| crystal | system | theory | remark | core-level Cu 2p3/2 binding energy (from the Fermi level, calibrated to one measured line) [eV] | core-level Cu 2p3/2 binding-energy shift (relative to the substrate's own line) [eV] |
|---|---|---|---|---|---|
| adsorbate-free Cu(100) | surface Cu atom (bonded to 8 Cu, and to In of the adsorbate; level with the adsorbate-free surface's top heavy atom; one of 2 alike) beside reacted InMe3 (split into CH3In (on Cu) and 2 × CH3 (on Cu)), coverage 0.99 per nm² | RPBE ΔSCF on r²SCAN+rVV10 geometries | its lab check passed, but had no case like this; other products may be lower | 932.80 | -0.01 |